We ran r²SCAN on orthorhombic InScTe3 (space group Pnma) and found that its shear modulus is 12 GPa and its elastic modulus (E) is 29 GPa. We ran HSE on KTlGeS3 (space group C2/m) and found that its theoretical direct gap E_g^dir is 2.84 eV. We ran r²SCAN on the (001) surface of Sc2MgZn3 (space group P4/mmm) and found that its surface energy σ is 1.2 J/m2. We ran r2SCAN+U on ScV3O9 (space group C2/c) and found that its atomic volume is 16 Å3/atom. We ran r²SCAN on Gd7Ir2Se2 (space group Imm2) and found that its absorption length at 30.4 nm (TDDFT) is 17.2 nm, its absorption length at 58.4 nm (TDDFT) is 18.3 nm, its TDDFT reflectance at 30.4 nm is 1.3 % and its TDDFT reflectance at 58.4 nm is 1.58 %. When monoclinic VSiO3 (space group C2/c) is calculated with r²SCAN, the formation energy is -2.7 eV per atom. When chalcopyrite InLiTe2 is calculated with r2SCAN+rVV10, the r2SCAN phonon thermal conductivity in the a direction at 300 K from Boltzmann transport theory is 3.93 W/(m K), the b-axis lattice thermal conductivity at 300 K from the Boltzmann transport equation with r2SCAN is 3.93 W/(m K), the phonon thermal conductivity along the c axis at 300 K from r2SCAN Boltzmann transport calculations is 5.24 W/(m K), the MFP below which phonons contribute 50% of κ_lat at 300 K (r²SCAN, BTE) is 110.5 nm, the r2SCAN-BTE orientationally averaged lattice thermal conductivity at 300 K in the isotopically pure limit is 4.44 W/(m K) and the r2SCAN BTE 4ph share of heat-carrying phonon scattering at T = 300 K is 24.8 %. When Ca2FeIrO6 (space group P21/c) is calculated with Meep, on r2SCAN with the gap of HSE06, the wire-grid polarizer extinction ratio at 248 nm is 18.5 dB and the wire-grid transmission for the passed polarisation at 248 nm is 47 %. When monoclinic Ba3Gd2O7 (space group C2/m) is calculated with r²SCAN, the formation energy is -3.0 eV per atom. When orthorhombic SnCa2O4 (space group Pbam) is calculated with r2SCAN, of the electrons alone, at long wavelengths, the birefringence is 0.057 and the refractive index (RI) is 1.913. When rhombohedral InScTe2 (space group R-3m) is calculated with r²SCAN, the mass per unit volume is 5.59 g cm⁻³, the energy above the convex hull of competing phases is 25 meV/atom, the cohesive energy per atom is 3.74 eV per atom and the N(E_F) is 0.10 per eV per atom. When BaCuSiTe3 (space group Pc) is calculated with Boltzmann equation in the hybrid HSE06, the proportion of lattice thermal conductivity due to interband phonon tunnelling at 300 K (Boltzmann transport, HSE06) is 48.12 %, the κ_L anisotropy (max/min) at 300 K from the HSE06 phonon BTE is 1.16, the κ_L along the lowest-κ direction at 300 K (HSE06, BTE) is 0.27 W/(m K), the mean frequency-normalised phonon linewidth at 300 K from HSE06 Boltzmann transport is 6.83 %, the orientationally averaged κ_ph at T = 300 K from the BTE with HSE06 force constants is 0.29 W/(m K) and the HSE06 mean lattice thermal conductivity κ_lat at 300 K including boundary scattering in 50 nm grains is 0.200 W/(m K). We ran r²SCAN on the (110) surface of Co7Ir (space group Fm-3m) and found that its surface energy σ is 2.6 J/m2. When cubic Cd3NaO4 (space group Pm-3m) is calculated with r²SCAN, the shear modulus is 50 GPa and the elastic modulus (E) is 132 GPa. When the (114) surface of Sr2Cu3O4Cl2 (space group I4/mmm) is calculated with r²SCAN (remark: may be polar), the surface energy σ is 0.7 J/m2. We ran r²SCAN on orthorhombic FeMn3Ge2 (space group Ibam) and found that its bulk elastic modulus is 94 GPa. When rhombohedral Ga10CaO16 (space group R3m) is calculated with r²SCAN, the shear modulus is 61 GPa and the elastic modulus (E) is 164 GPa. We ran HSE on gahnite (Al2ZnO4) and found that its high-frequency dielectric constant is 3.14, its min ω_opt(Γ) is 196 cm^-1 and its highest zone-centre vibrational frequency including the LO shift is 837 cm^-1. When trigonal Al13Ba7 (space group P-3m1) is calculated with r²SCAN, the theoretical electronic band gap is 0.0 eV. When rhombohedral VMgO2 (space group R-3m) is calculated with HSE06, on the structure from r2SCAN+U, of the electrons alone, at long wavelengths, the birefringence is 0.162 and the refractive index (RI) is 2.028. We ran r²SCAN on trigonal AlInTi4N2 (space group P-3m1) and found that its bulk elastic modulus is 162 GPa. When rhombohedral LaBO3 (space group R-3c) is calculated with G0W0@r2SCAN (with r2SCAN's spin-orbit coupling added), the theoretical smallest direct gap from G0W0 with spin-orbit coupling is 7.10 eV and the theoretical minimum direct gap minus fundamental gap from G0W0 with spin-orbit coupling is 0.00 eV. We ran Boltzmann equation in r2SCAN, with Ge's mass set to 118.7 on Cu2CdGeSeS3 (space group Cm) (temperature: 300, mass of: Ge, mass: 118.7) and found that its average lattice thermal conductivity at 300 K (BTE, r2SCAN) with the atomic mass of one element changed is 4.83 W/(m K), its lattice thermal conductivity along the most conductive direction at 300 K (BTE, r2SCAN, atomic mass of one element changed) is 5.57 W/(m K), its lattice thermal conductivity along the least conductive direction at 300 K (BTE, r2SCAN, one element's atomic mass modified) is 3.90 W/(m K), its ratio of maximum to minimum directional lattice thermal conductivity at 300 K from the Boltzmann transport equation with r2SCAN and an altered atomic mass for one element is 1.43, its orientationally averaged lattice thermal conductivity κ_l at 300 K with monoisotopic elements and mass substitution on one species (Peierls–Boltzmann equation, r2SCAN) is 4.87 W/(m K) and its average frequency-normalised phonon broadening at 300 K from Boltzmann transport in r2SCAN with a modified mass for one element is 3.09 %. When monoclinic La4Sr3O9 (space group Cc) is calculated with HSE, the atomic volume is 16 Å3/atom. When tetragonal Al4CON2 (space group I-42m) is calculated with r²SCAN, the atomic volume is 11 Å3/atom. When cubic V (space group Pm-3n) is calculated with Meep, on r2SCAN+rVV10, the wire-grid polarizer extinction ratio at 365 nm is 43.6 dB and the wire-grid transmission for the passed polarisation at 365 nm is 62 %. We ran r²SCAN on orthorhombic IrLaGe2 (space group Cmcm) and found that its highest zone-centre vibrational wavenumber excluding the longitudinal-optical (LO) shift is 241 cm^-1, its min. optical phonon freq. is 53 cm^-1 and its vibrational frequency of lanthanum moving in phase with its own copies is 99.4 cm^-1. When tetragonal Hf3GeO8 (space group I-42m) is calculated with r²SCAN, the average sound velocity v_m is 2.51 km s⁻¹, the maximum speed of sound in any direction is 6.58 km s⁻¹, the slowest speed of sound in any crystal direction is 1.35 km s⁻¹, the Z_ac (polycrystalline) is 53.3 MRayl and the amorphous limit of the lattice thermal conductivity at 300 K from the Cahill model is 1.02 W/(m K). We ran optB86b-vdW on trigonal HfTeS (space group P3m1) and found that its atomic volume is 26 Å3/atom. We ran r2SCAN+rVV10 on the (001) facet of monoclinic CdCu2GeTe3Se (space group Cm) (remark: may be polar) and found that its surface energy σ is 0.9 J/m2. When hexagonal SnHgCa (space group P63mc) is calculated with r2SCAN+rVV10, the bulk elastic modulus is 53 GPa. We ran Boltzmann equation in r2SCAN on monoclinic VTiCrTe4 (space group Cm) and found that its wave-like tunneling fraction of the lattice thermal conductivity at 300 K from the Boltzmann transport equation with r2SCAN is 6.06 % and its ⟨Γ/ω⟩ (phonon BTE, r2SCAN, 300 K) is 2.19 %.